Task: estimate the WC result for a film with its surfaces parallel to the (10-10) planes of InAg3 (thickness ≈ 8 Å, Au substituted for the outermost In).
Answer: calculated bandgap 0.0 eV

Task: estimate the r2SCAN+D3(BJ) result for the (11-20) facet of SnInAg in P3m1 (film thickness 3.5 Å).
Answer: calculated bandgap 0.0 eV

Task: estimate the HSE06@PBE result for Rb2FCl in Pma2.
Answer: calculated bandgap 6.2 eV

Q: What does DFT (LDA) give for a nanosheet of 3R-MoS2 in R3m (2 ML)?
A: The calculated bandgap is 1.1 eV.

Q: What does B3LYP give for ordered Al0.25In0.75Sb in P-43m?
A: The calculated bandgap is 1.5 eV.

As measured, MgO (Fm-3m) has a band gap of 7.7 eV (direct, optical).
Q: What does PW91 give for MgO in Fm-3m?
A: The calculated bandgap is 4.5 eV.

In experiments on bulk TiSi (Pnma), the band gap is 0 eV (metallic, no gap).
Task: estimate the DFT-PBEsol result for the (100) facet of TiSi in Cmmm (film thickness 5.4 Å).
Answer: calculated bandgap 0.0 eV

Q: What does PBE0+D4 give for CdHgSeTe in P3m1?
A: The calculated bandgap is 0.7 eV.